DFT results

r2SCAN gives oxygen-vacancy–selenium complex near the interface of an amorphous SiO2 film on amorphous InGaZnO4 (z = 1.3 Å into amorphous InGaZnO4, with z = 0 at interface 1) (remark: one site in one model; the glass itself may hold the carrier; includes a wider rearrangement of the stack; an unsure charge correction; the same calculation in HSE06 missed its lab check) an E(+4/+2) − EV, with EV of amorphous InGaZnO4 of 1.04 eV and an E(+4/0) − EV, with EV of amorphous InGaZnO4 of 1.03 eV.